DFT results

- wurtzite-type ZnO with beryllium substituted on 8.33% of the cation sites, zero stress, single Zn₄₄Be₄O₄₈ SQS, monodomain state: r²SCAN+rVV10 (remark: not checked against measurements) piezoelectric stress coefficient e33 1.29 C m⁻², piezoelectric stress coefficient e31 -0.65 C m⁻², piezoelectric stress coefficient e15 -0.51 C m⁻², e31,eff of a substrate-clamped thin film -1.30 C m⁻²
- gas-phase dissociative electron attachment e⁻ + SiCl(OMe)3 → SiCl(OMe)2⁻ + OCH3: B2GP-PLYP-D3(BJ)//ωB97X-D3(BJ) (remark: not checked against measurements) reaction threshold energy from thermochemistry at 0 K 3.28 eV
- cubic Y₂O₃, Ru on the Y site (RuY), Wyckoff site 8a, coordination number 6 with O ligands, mean distance 2.28 Å, optimal growth conditions for this dopant, elemental-referenced chemical potentials 0 eV (Ru) and -6.8 eV (Y): r²SCAN with HSE06 band edges (remark: not checked against measurements) charge-state +2 formation energy (E_F at the VB maximum) -3.60 eV, charge-state +1 formation energy (E_F at the VB maximum) -1.47 eV, charge-state 0 formation energy (E_F at the VB maximum) 1.59 eV, charge-state -1 formation energy (E_F at the VB maximum) 5.47 eV, charge-state -2 formation energy (E_F at the VB maximum) 10.70 eV, charge-state -3 formation energy (E_F at the VB maximum) 15.77 eV
- amorphous InGaZnO4 of low density (4.75 g/cm³), O atom (bonded to 1 In and 2 Ga; 2.96 Å from the defect) at an O vacancy holding one H (charge -1; as H on metal; the missing O was bonded to 1 In, 2 Ga and 1 Zn; nearest metals Ga at 1.9 Å, Ga at 2.2 Å, In at 2.3 Å, Ga at 2.9 Å and Zn at 3.0 Å): DFT (r2SCAN) (remark: not checked against measurements; a learned potential made the glass; metals trap two of the electrons, and in HSE06 such forms are almost never as stable as charge +1; without the cell's charged background, about 0.2 eV higher per unit of positive charge; with the core hole its sign may differ) initial-state O 1s core-level shift (CLS) from the mean O binding energy in the defect-free film -0.22 eV, O 1s binding energy shift without final-state effects, relative to the same atom in the absence of the defect 0.03 eV
- alpha-quartz SiO₂, complex of C on the O site and N on the O site (CO–NO), charge 0, spin 1/2, about C1 symmetry, nucleus: Si with 3 O at 1.62 to 1.64 Å and 1 C at 1.87 Å, 1.87 Å from the atom with the most spin: PBEsol on HSE06 geometries net unpaired spin inside the atomic Voronoi polyhedron 0.027 electrons
- electron-impact dissociative attachment of MoCl₂Br gas forming MoClBr and Cl⁻: r²SCAN-D4//ωB97X-D3(BJ) (remark: not checked against measurements) reaction threshold energy from thermochemistry at 0 K 0.46 eV
- CCN(a) → C2(a) + N(a) on the Ir(111) facet: rev-vdW-DF2 (remark: not checked against measurements) Δ_rE for separately adsorbed species 0.58 eV
- the gas-phase reaction Ge2H6 + H2O → GeH3(OH) + GeH4: ωB97M-V//PBE0-D3(BJ) (remark: not checked against measurements; the barrier from the reactants' complex may be much higher) single-step enthalpy barrier at 298 K from separated reactants 189.1 kJ/mol, G_TS − ΣG(separated reactants) at 298 K and 1 bar, one step 226 kJ/mol, G_TS − ΣG(separated reactants) at 500 K and 1 bar, one step 252 kJ/mol, G_TS − ΣG(separated reactants) at 700 K and 1 bar, one step 278 kJ/mol
- N_2O≡Si dangling bond near the Si(001)/Si₂N₂O interface, 3.4 Å into the amorphous Si2N2O from interface 2, total charge 0, reaction: Si-H + H2O → Si-OH + H2: HSE06 + transition-state theory with a kT/h prefactor (remark: one path at one site in one model; not checked against measurements) log10(k_f/s⁻¹) with zero-point energy correction at 125 °C -8.9, log10(k_f/s⁻¹) with zero-point energy correction at 400 °C 0.2, zero-point-corrected log10 of the reverse reaction rate in s⁻¹ at 125 °C -17.1, zero-point-corrected log10 of the reverse reaction rate in s⁻¹ at 400 °C -4.6
- SiC [F4̄3m, #216], 1/6[112̄](111) slip, glide-set plane neighbouring an intrinsic fault, as for twin growth: LDA on r²SCAN geometries (remark: not checked against measurements) unstable stacking energy measured from the perfect lattice, with relaxation only perpendicular to the slip plane 2994 mJ/m², GSFE at full slip relative to the perfect crystal, out-of-plane relaxation only -22.6 mJ/m²
- bixbyite In₂O₃ [Ia3̄, #206], F interstitial (Fᵢ): DD-RSH-CAM (remark: a lower state may be missing; a further charge may be stable; this method missed its lab check) lowest charge state that is stable -1 e
- AlN [P6₃mc, #186], ordered alloy with sulfur at a site fraction x = 1/8 on the nitrogen sublattice, hexagonal wurtzite, P3m1-symmetric Al₈N₇S cell with no net charge, stretched along [0001], free of lateral and shear stress: RPBE Cauchy stress at 12.5% tensile strain 24.2 GPa
- zinc-blende Ge₀.₅Si₀.₅, Au on the Ge site (AuGe), ordered cell, defect charge -1: hybrid DFT (HSE06) (remark: rough, as its electronic state depends on the k-points) gold–silicon distance for the 4 closest silicon neighbors 2.38 Å
- amorphous oxide with a metal composition of In:Ga:Zn = 1:1:2, O atom (bonded to 1 In, 1 Ga and 1 Zn at 1.82 to 2.05 Å), undefected host, quenched structure no. 6: HSE06 on r²SCAN geometries (remark: such values missed their lab check; a learned potential made the glass; the sign means little, as η is near 1) ¹⁷O quadrupolar coupling constant C_Q 5.08 MHz
- amorphous MoO3 with 4.1 OH per nm² (a model of molybdenum's native oxide), reaction O-H* + Mo(NtBu)2(NMe2)2 → O-Mo(NtBu)2(NMe2)* + HNMe2 (Mo(NtBu)2(NMe2)2 = bis(tert-butylimido)bis(dimethylamido)molybdenum), 1.46 nm² cell, gas at 10 Pa: transition-state theory on rev-vdW-DF2//r²SCAN+rVV10 (remark: this method missed its lab check on sticking probabilities; an electron probably moves on adsorption; an upper limit; no saddle was found; one patch of a glass that a learned potential made; the adsorbed molecule is an ion) log10 of the net rate per site in s⁻¹ at 150 °C, ignoring competing reactions 4.2, log10 of the net rate per site in s⁻¹ at 250 °C, ignoring competing reactions 4.1, log10 of the net rate per site in s⁻¹ at 350 °C, ignoring competing reactions 4.1, log10 of the net rate per site in s⁻¹ at 450 °C, ignoring competing reactions 4.0
- AlBrI₃(ads) → AlI₃(ads) + Br(ads) on Al₃Sc(111) with mixed Al/Sc termination: r²SCAN+rVV10//rev-vdW-DF2 (remark: the same calculation in rev-vdW-DF2 missed its lab check; a lower path, on which other bonds change too, may exist) transition-state energy relative to the adsorbed reactant 0.97 eV